DFT results

Co3RuNb2 in P63/mmc, #194; PET-OMat-S (machine-learned potential) (remark: without LO-TO splitting); top zone-centre optical mode: 343 cm^-1
Ta3TiC2Sn2 in P3m1, #156; PET-OMat-S (machine-learned potential) (remark: without LO-TO splitting); top zone-centre optical mode: 643 cm^-1
Al3GaInSb5 in Imm2, #44; PBEsol (remark: without LO-TO splitting); top zone-centre optical mode: 327 cm^-1
ordered GaP0.2As0.8 in Imm2, #44; PBEsol (remark: without LO-TO splitting); top zone-centre optical mode: 353 cm^-1
MgHf2Ni4Al in P-3m1; SevenNet-l3i5 (machine-learned potential) (remark: without LO-TO splitting); top zone-centre optical mode: 346 cm^-1
TaCrGaC in P-3m1; PET-OMat-S (machine-learned potential) (remark: without LO-TO splitting); top zone-centre optical mode: 692 cm^-1
Ir4TiSc3 in P4/mmm, #123; PBEsol (remark: without LO-TO splitting); top zone-centre optical mode: 342 cm^-1
Ta2PtAl3 in P63/mmc; PET-OMat-S (machine-learned potential) (remark: without LO-TO splitting); top zone-centre optical mode: 528 cm^-1
Hf5Ru4Ni in P4/mmm; MACE-MPA-0 (machine-learned potential) (remark: without LO-TO splitting); top zone-centre optical mode: 200 cm^-1
ZrMnPt2 in I-4m2; PET-OMat-S (machine-learned potential) (remark: without LO-TO splitting); top zone-centre optical mode: 226 cm^-1
Sc2Ge in P4/nmm, #129; PBEsol (remark: without LO-TO splitting); top zone-centre optical mode: 275 cm^-1
AuPd2Ba in R-3m, #166; PET-OMat-S (machine-learned potential) (remark: without LO-TO splitting); top zone-centre optical mode: 164 cm^-1
GaV4MgC2 in P-6m2, #187; PBEsol (remark: without LO-TO splitting); top zone-centre optical mode: 725 cm^-1
Pd6Ca2Si in R-3m, #166; PBEsol (remark: without LO-TO splitting); top zone-centre optical mode: 428 cm^-1
Pt2MoGe3 in Pmc21, #26; PBEsol (remark: without LO-TO splitting); top zone-centre optical mode: 278 cm^-1
Ga4MgSr in P-6m2, #187; PBEsol (remark: without LO-TO splitting); top zone-centre optical mode: 207 cm^-1